Compound & Symmetry & Case & Theory & Mean separation of the defect's oxygen atom from 4 neighbouring gallium atoms [Å] \\
\hline
wurtzite gallium mononitride & P6$_3$mc & O on the N site, trigonal C_3v center, charge q = +1 & PBEsol at r2SCAN's lattice & 2.032 \\